Simulation summary

When the asymmetric 48.9° grain boundary (1 -4 0)/(-10 -2 7) (Σ51) in fluorite PtAl2 is calculated with r²SCAN (remark: not checked against measurements), the GBE is 0.98 J m⁻².